VAg2As2 [C2/m] by r2SCAN+rVV10 → mass density 8.35 g cm⁻³, energy above the convex hull of competing phases 71 meV atom⁻¹, cohesive energy of the solid 3.69 eV per atom, DOS at the Fermi level 0.26 per eV per atom
TiMnO₄ [No. 31] by DFT-r2SCAN → max. atomic moment 2.46 μB, magnetisation μ0M 0.00 T, FM stabilisation energy against the most favourable competing order -30.3 meV per magnetic atom
copper(I) antimonide [No. 225], non-spin-polarized by r2SCAN+rVV10 → enthalpy of formation 0.20 eV per atom; vs measured: Cu3Sb (phase not stated): formation enthalpy -2.5 kcal/mol, or -0.0271 eV/atom (298 K)
Y2Zr2O2N2I3F [P21/m] by r2SCAN+rVV10 → enthalpy of formation -2.64 eV per atom
Cr₃Fe₅Ni₃MgO₁₆ [No. 8] by DFT-r2SCAN → net magnetization 0.00 μB/atom
WHgI₆ [No. 2] by r2SCAN+rVV10 → calculated smallest direct gap 1.63 eV
C14 Ru₂Lu by DFT-r2SCAN → mass density 12.29 g cm⁻³, energy above the convex hull of competing phases -95 meV atom⁻¹, cohesive energy of the solid 6.03 eV per atom, DOS at the Fermi level 1.00 per eV per atom
Sc₂SrO₂ [No. 59] by DFT-r2SCAN → max. atomic moment 0.08 μB, magnetisation μ0M 0.00 T, spin polarization ratio at the Fermi energy (absolute value) 0.00 %